Simulation summary

When benzaldehyde adsorbed on methylated amorphous SiO2 with 2.8 × 10¹⁴ Si-CH3/cm² and 1.4 × 10¹⁴ OH/cm² (SiOCH model) (1.45 nm² surface unit cell) is calculated with ωB97M-V//r2SCAN+rVV10 (remark: not checked against measurements; a lower, reacted state exists; one patch of a glass that a learned potential made; the slab may have a lower form), the molecular adsorption energy (negative if bound) is -0.89 eV.